Computed values

| Formula | System | Theory | Remark | Quadrupole coupling C_Q of ¹¹⁵In [MHz] |
|---|---|---|---|---|
| a-InGaZnO4 at a low density of 5.24 g/cm³ | In atom (bonded to 4 O at 2.02 to 2.15 Å), defect-free, quenched sample 7 | LAK on r2SCAN geometries | such values missed their lab check, which had only other elements; a learned potential made the glass | 212 |